According to r2SCAN+DMFT at 600 K with a fixed double counting, paramagnetic, CaTi₂Ir₂ (space group I4/mmm) has a DMFT bandgap E_g in the PM phase of 0.0 eV, a DMFT quasiparticle mass enhancement m*/m_b of 1.10, a DMFT Sommerfeld coefficient C_el/T per formula unit of 10.3 mJ/(mol K²), a DMFT local moment μ_loc (instantaneous) of 1.559 Bohr magnetons and a local magnetic moment at long times in dynamical mean-field theory of 0.11 Bohr magnetons.
At the PBEsol+DMFT at 600 K with J = 0.4 eV and a fixed double counting, paramagnetic level, Fe₃GaGe₂ (space group P6/mmm) (j: 0.4, double counting: fixed, bands: pbesol, kelvin: 600) shows a DMFT bandgap E_g in the PM phase of 0.0 eV, a DMFT quasiparticle mass enhancement m*/m_b of 1.91, a DMFT Sommerfeld coefficient C_el/T per formula unit of 88.2 mJ/(mol K²), a largest screened local moment along one axis from paramagnetic DMFT of 0.75 Bohr magnetons and a maximum DMFT instantaneous local moment √⟨m_z²⟩ of 1.72 Bohr magnetons.
According to r2SCAN+DMFT at 600 K, paramagnetic, Co3In2O8 (space group C2/m) (double counting: following, bands: r2scan, kelvin: 600) has a DMFT bandgap E_g in the PM phase of 0.0 eV, a largest screened local moment along one axis from paramagnetic DMFT of 0.41 Bohr magnetons and a maximum DMFT instantaneous local moment √⟨m_z²⟩ of 1.228 Bohr magnetons.
According to r2SCAN+DMFT at 600 K with a fixed double counting, paramagnetic, eta-carbide Mo₄Co₂C has a DMFT bandgap E_g in the PM phase of 0.0 eV, a DMFT quasiparticle mass enhancement m*/m_b of 1.30, a DMFT Sommerfeld coefficient C_el/T per formula unit of 22.5 mJ/(mol K²), a DMFT local moment μ_loc (instantaneous) of 1.747 Bohr magnetons and a local magnetic moment at long times in dynamical mean-field theory of 0.23 Bohr magnetons.
According to PBEsol+DMFT at 600 K with a fixed double counting, paramagnetic, NiPdSn₂ (space group P-3m1) has a DMFT bandgap E_g in the PM phase of 0.0 eV, a DMFT quasiparticle mass enhancement m*/m_b of 1.13, a DMFT Sommerfeld coefficient C_el/T per formula unit of 5.6 mJ/(mol K²), a maximum DMFT instantaneous local moment √⟨m_z²⟩ of 0.97 Bohr magnetons and a largest screened local moment along one axis from paramagnetic DMFT of 0.07 Bohr magnetons.
At the r2SCAN+DMFT at 600 K with a fixed double counting, paramagnetic level, CaCo₂GeN (space group Cmcm) shows a DMFT bandgap E_g in the PM phase of 0.0 eV, a DMFT quasiparticle mass enhancement m*/m_b of 1.36, a DMFT Sommerfeld coefficient C_el/T per formula unit of 6.0 mJ/(mol K²), a maximum DMFT instantaneous local moment √⟨m_z²⟩ of 1.45 Bohr magnetons and a largest screened local moment along one axis from paramagnetic DMFT of 0.17 Bohr magnetons.
At the PBEsol+DMFT at 600 K with a fixed double counting, paramagnetic level, Zr₄Ti₃ (space group P-6) (double counting: fixed, bands: pbesol, kelvin: 600) shows a DMFT bandgap E_g in the PM phase of 0.0 eV, a DMFT quasiparticle mass enhancement m*/m_b of 1.13, a DMFT Sommerfeld coefficient C_el/T per formula unit of 21.3 mJ/(mol K²), a largest screened local moment along one axis from paramagnetic DMFT of 0.18 Bohr magnetons and a maximum DMFT instantaneous local moment √⟨m_z²⟩ of 1.68 Bohr magnetons.
According to r2SCAN+DMFT at 600 K with no U on the anions, paramagnetic, SmVO3 (space group Pnma) (double counting: following, kelvin: 600) (remark: 4f levels left out; 4f moments left out) has a DMFT bandgap E_g in the PM phase of 0.0 eV, a largest screened local moment along one axis from paramagnetic DMFT of 1.84 Bohr magnetons and a maximum DMFT instantaneous local moment √⟨m_z²⟩ of 2.14 Bohr magnetons.
At the r2SCAN+DMFT at 600 K with a fixed double counting, paramagnetic level, Co₂AlGe (space group Fm-3m) shows a DMFT bandgap E_g in the PM phase of 0.0 eV, a DMFT local moment μ_loc (instantaneous) of 1.315 Bohr magnetons and a local magnetic moment at long times in dynamical mean-field theory of 0.32 Bohr magnetons.
According to r2SCAN+DMFT at 600 K with a fixed double counting, paramagnetic, Mn2GaC MAX phase (space group P63/mmc) (double counting: fixed, kelvin: 600) has a DMFT bandgap E_g in the PM phase of 0.0 eV and a maximum DMFT instantaneous local moment √⟨m_z²⟩ of 2.38 Bohr magnetons.
At the PBEsol+DMFT at 600 K with J = 0.25 eV, paramagnetic level, cubic perovskite BaMoO₃ (space group Pm-3m) (j: 0.25, double counting: following, bands: pbesol, kelvin: 600) shows a DMFT bandgap E_g in the PM phase of 0.0 eV, a DMFT quasiparticle mass enhancement m*/m_b of 1.38, a DMFT Sommerfeld coefficient C_el/T per formula unit of 7.4 mJ/(mol K²), a largest screened local moment along one axis from paramagnetic DMFT of 0.34 Bohr magnetons and a maximum DMFT instantaneous local moment √⟨m_z²⟩ of 1.64 Bohr magnetons.
At the PBEsol+DMFT at 600 K with a fixed double counting, paramagnetic level, Ni₅Pd₁₂Zn (space group Cmmm) shows a DMFT bandgap E_g in the PM phase of 0.0 eV, a DMFT quasiparticle mass enhancement m*/m_b of 1.94, a DMFT Sommerfeld coefficient C_el/T per formula unit of 162.0 mJ/(mol K²), a maximum DMFT instantaneous local moment √⟨m_z²⟩ of 1.08 Bohr magnetons and a largest screened local moment along one axis from paramagnetic DMFT of 0.68 Bohr magnetons.
According to r2SCAN+DMFT at 600 K with a fixed double counting, paramagnetic, NiNb₃S₆ (space group P6₃22) has a DMFT bandgap E_g in the PM phase of 0.0 eV, a maximum DMFT instantaneous local moment √⟨m_z²⟩ of 1.67 Bohr magnetons and a largest screened local moment along one axis from paramagnetic DMFT of 0.57 Bohr magnetons. When it is measured, the band gap is 0 eV (metallic, no gap).
According to PBEsol+DMFT at 600 K with a fixed double counting, paramagnetic, Ti₃WMo₂B₄ (space group Amm2) has a DMFT bandgap E_g in the PM phase of 0.0 eV, a DMFT quasiparticle mass enhancement m*/m_b of 1.10, a DMFT Sommerfeld coefficient C_el/T per formula unit of 9.4 mJ/(mol K²), a maximum DMFT instantaneous local moment √⟨m_z²⟩ of 1.72 Bohr magnetons and a largest screened local moment along one axis from paramagnetic DMFT of 0.10 Bohr magnetons.
At the r2SCAN+DMFT at 600 K with a fixed double counting, paramagnetic level, Fe₃NiSi (space group R3m) (double counting: fixed, bands: r2scan, kelvin: 600) shows a DMFT bandgap E_g in the PM phase of 0.0 eV, a largest screened local moment along one axis from paramagnetic DMFT of 2.30 Bohr magnetons and a maximum DMFT instantaneous local moment √⟨m_z²⟩ of 2.60 Bohr magnetons.
At the PBEsol+DMFT at 600 K with a fixed double counting, paramagnetic level, Ti₅Te₄ (space group I4/m) shows a DMFT bandgap E_g in the PM phase of 0.0 eV, a DMFT quasiparticle mass enhancement m*/m_b of 1.44, a DMFT Sommerfeld coefficient C_el/T per formula unit of 23.6 mJ/(mol K²), a maximum DMFT instantaneous local moment √⟨m_z²⟩ of 1.75 Bohr magnetons and a largest screened local moment along one axis from paramagnetic DMFT of 0.40 Bohr magnetons.
According to PBEsol+DMFT at 600 K with a fixed double counting, paramagnetic, NdTiGe (space group P4/nmm) (double counting: fixed, bands: pbesol, kelvin: 600) (remark: 4f levels left out; 4f moments left out) has a DMFT bandgap E_g in the PM phase of 0.0 eV, a DMFT quasiparticle mass enhancement m*/m_b of 1.24, a DMFT Sommerfeld coefficient C_el/T per formula unit of 13.3 mJ/(mol K²), a largest screened local moment along one axis from paramagnetic DMFT of 0.37 Bohr magnetons and a maximum DMFT instantaneous local moment √⟨m_z²⟩ of 1.66 Bohr magnetons.
According to PBEsol+DMFT at 600 K with a fixed double counting, paramagnetic, Mn₂VGa (space group Fm-3m) has a DMFT bandgap E_g in the PM phase of 0.0 eV, a DMFT quasiparticle mass enhancement m*/m_b of 3.26, a DMFT Sommerfeld coefficient C_el/T per formula unit of 44.9 mJ/(mol K²), a maximum DMFT instantaneous local moment √⟨m_z²⟩ of 2.61 Bohr magnetons and a local magnetic moment at long times in dynamical mean-field theory of 1.69 Bohr magnetons.
According to r2SCAN+DMFT at 600 K with a fixed double counting, paramagnetic, Mg2Ti5C3 (space group R-3m) has a DMFT bandgap E_g in the PM phase of 0.0 eV, a DMFT quasiparticle mass enhancement m*/m_b of 1.11, a DMFT Sommerfeld coefficient C_el/T per formula unit of 11.3 mJ/(mol K²), a maximum DMFT instantaneous local moment √⟨m_z²⟩ of 1.57 Bohr magnetons and a largest screened local moment along one axis from paramagnetic DMFT of 0.11 Bohr magnetons.
According to r2SCAN+DMFT at 600 K with a fixed double counting, paramagnetic, C1b MnNiSb (double counting: fixed, kelvin: 600) has a DMFT bandgap E_g in the PM phase of 0.0 eV, a largest screened local moment along one axis from paramagnetic DMFT of 3.73 Bohr magnetons and a maximum DMFT instantaneous local moment √⟨m_z²⟩ of 3.86 Bohr magnetons. Experiment gives MnNiSb (C1_b half-Heusler, F-43m) a band gap of 0 eV (metallic, no gap).
According to PBEsol+DMFT at 600 K, paramagnetic, Y3NiAlS7 (space group P63) (double counting: following, bands: pbesol, kelvin: 600) has a DMFT bandgap E_g in the PM phase of 2.08 eV, a largest screened local moment along one axis from paramagnetic DMFT of 1.72 Bohr magnetons and a maximum DMFT instantaneous local moment √⟨m_z²⟩ of 1.81 Bohr magnetons.
At the PBEsol+DMFT at 600 K with a fixed double counting, paramagnetic level, VTcGa (space group P4/mmm) (double counting: fixed, bands: pbesol, kelvin: 600) shows a DMFT bandgap E_g in the PM phase of 0.0 eV, a DMFT quasiparticle mass enhancement m*/m_b of 1.54, a DMFT Sommerfeld coefficient C_el/T per formula unit of 11.5 mJ/(mol K²), a largest screened local moment along one axis from paramagnetic DMFT of 1.07 Bohr magnetons and a maximum DMFT instantaneous local moment √⟨m_z²⟩ of 2.17 Bohr magnetons.
At the PBEsol+DMFT at 600 K with a fixed double counting, paramagnetic level, Dy₄CoCd (space group F-43m) (remark: 4f levels left out; 4f moments left out) shows a DMFT bandgap E_g in the PM phase of 0.0 eV, a DMFT quasiparticle mass enhancement m*/m_b of 1.03, a DMFT Sommerfeld coefficient C_el/T per formula unit of 12.8 mJ/(mol K²), a maximum DMFT instantaneous local moment √⟨m_z²⟩ of 1.41 Bohr magnetons and a largest screened local moment along one axis from paramagnetic DMFT of 0.08 Bohr magnetons.
At the r2SCAN+DMFT at 600 K with a fixed double counting, paramagnetic level, G-phase Ta₆Fe₁₆Si₇ shows a DMFT bandgap E_g in the PM phase of 0.0 eV, a DMFT quasiparticle mass enhancement m*/m_b of 1.42, a DMFT Sommerfeld coefficient C_el/T per formula unit of 73.3 mJ/(mol K²), a DMFT local moment μ_loc (instantaneous) of 1.756 Bohr magnetons and a local magnetic moment at long times in dynamical mean-field theory of 0.38 Bohr magnetons.